DFT (r2SCAN) run on initially clean asymmetric-dimer Si(100)-p(2×2) with Cl added to a coverage of 1.7 × 10¹⁴ atoms/cm², recoil ejection of Cl from the surface, primary knock-on atom Cl in the topmost position, 1 Cl–Si bond to the slab, directed along the normal toward vacuum, 1.18 nm² cell, 0 K (remark: this method missed its lab check on differences between elements' cohesive energies) finished: neutral Cl removal energy at frozen geometry = 4.09 eV
HSE06 on r2SCAN geometries run on hydroxylated monoclinic HfO2(-111), with 2.3 terminal OH and 2.3 bridging OH per nm², recoil ejection of OH from the surface, recoil group: whole OH, direction: outward normal, surface attachment: 1 O-Hf bond, depth of group's O below highest atom: 0.57 Å, cell: 1.31 nm², temperature: 0 K (remark: not checked against measurements) finished: unrelaxed removal energy of neutral OH (all atoms fixed) = 5.86 eV
HSE06 on r2SCAN geometries run on bare α-quartz SiO2(0001), closed by siloxane bridges, recoil ejection of O from the surface, primary knock-on atom O in the topmost position, 2 O–Si bonds to the slab, directed along the normal toward vacuum, 1.44 nm² cell, 0 K (remark: not checked against measurements) finished: neutral O removal energy at frozen geometry = 8.78 eV
PBEsol on r2SCAN geometries run on Si0.5Ge0.5(100)-(2×1), with one H on each dimer atom, then modified (H replaced by F: 3.3 per nm²), recoil ejection of F from the surface, primary knock-on atom F in the topmost position, 1 F–Si bond to the slab, directed along the normal toward vacuum, 1.22 nm² cell, 0 K (remark: not checked against measurements) finished: neutral F removal energy at frozen geometry = 6.20 eV